Computed values

compound & space group & case & theory & result \\
\hline
NiCuZn2 & Fm-3m & (110) surface, no spin & DFT-r2SCAN & work function 4.79 eV \\
Ag2CuPSe4 & I-4 & arsenic atom occupying a selenium lattice site & r²SCAN, against HSE06's band edges & defect's deepest level, from the nearer band edge 0.47 eV; dopant acceptor level above the valence-band top 0.81 eV \\
PtTiS4 & P2/m & - & r²SCAN+rVV10 & density 5.32 g/cm³; energy above competing phases 79 meV/atom; cohesive energy 4.77 eV/atom \\
Heusler ScCu2Al & - & (110) surface & DFT-r2SCAN & surface energy 1.60 J/m² \\
Zn3Sn3Sb6O16 & Pccm & - & DFT-HSE06 & calculated least direct gap 2.44 eV \\
Zn2SnSiN4 & Pmn2_1 & - & r²SCAN+rVV10 & density 5.95 g/cm³; energy above competing phases 19 meV/atom; cohesive energy 4.42 eV/atom \\
SrCaBi2 & P-6m2 & - & r²SCAN+rVV10 & formation energy -0.97 eV per atom \\
Mg4Fe8(PO4)(SO4)7F8 & P1 & - & r²SCAN+U & shear modulus 34 GPa; Young's modulus 88 GPa \\